- Nb3NiSi3 (Immm), temperature: 1600: PET-MAD, by classical dynamics mean linear thermal expansion coefficient from 300 to 1600 K by molecular dynamics with a universal interatomic potential 8.5 ppm/°C